Computed values

- InGaAsP in Cm: DFT-PBE volume 25.0 Å³ per atom